First-principles data

crystal	symmetry	system	theory	remark	result
Li2AgIn2	R3m	neutral Li-on-In antisite (next to 4 Ag, 3 In and 7 Li), 35-atom cell, from the pure elements	revTPSS	doubtful: it includes the strain energy of another functional's geometry	formation energy -0.20 eV
NiAs-type molybdenum mononitride	-	(10-10) surface plane, 5.0 Å film	DFT (PBE)	doubtful: it includes the strain energy of another functional's geometry	surface energy 0.73 J/m2
Th2CeO6	Immm, no. 71	(001) surface plane, 17.5 Å film	HSE06 hybrid DFT	-	ionization potential 5.24 eV
Li3Bi	P63/mmc	(0001) surface, 4.2 Å film	DFT (PBEsol)	-	theoretical smallest direct gap 0.926 eV